InGaZnO4 in the amorphous phase, H atom (neighbours Ga at 1.58 Å (which has 3 O); nearest O at 2.75 and 2.78 Å) at an O vacancy holding one H (charge +1; as H on metal; the missing O was bonded to 1 In and 3 Ga; nearest metals Ga at 2.0 Å, Ga at 2.3 Å, Ga at 2.4 Å, In at 2.5 Å and Ga at 3.7 Å) by r²SCAN (remark: such values missed their lab check, which had only other elements; a learned potential made the glass) → nuclear quadrupole coupling constant C_Q of ²H 0.076 MHz, EFG asymmetry parameter η 0.07